* InSr3 (Fm-3m): r2SCAN computed electronic band gap 0.00 eV
* AlMn2Nb (Fm-3m), +1% biaxial strain parallel to (001): PBEsol computed electronic band gap 0.00 eV
* ordered ScIn0.5Ga0.5O3 (P-3m1): PW91 computed electronic band gap 2.21 eV
* S2W, 2D sheet, in-plane strain: +0.5%, biaxial: HSE06 computed electronic band gap 2.34 eV
* CdZnF4, sheet, +1.2% uniaxial strain along a shortest lattice vector: PW91 computed electronic band gap 4.04 eV
* B1 MgO, uniaxial [111] strain of -2.4%, laterally clamped: LDA computed electronic band gap 5.15 eV; vs experiment: unstrained MgO (Fm-3m): band gap = 7.8 eV (direct)
* Ag3Zn3Si2 (Pmm2): r2SCAN+SOC computed electronic band gap 0.00 eV
* InGaPAs (R3m), -1% biaxial strain in the (0001) plane: HSE06@PBE computed electronic band gap 0.84 eV